Simulation summary

formula	functional	remark	shortest bond from adsorbate W to surface W [Å]	shortest bond from adsorbate I to surface W [Å]	W-I bond length within the adsorbate [Å]
W(110) with adsorbed WI$_3$	rev-vdW-DF2	a bond is so stretched that an adsorbate may be little more than its pieces; some starts fell apart, so it may be short-lived	2.46	2.79	2.67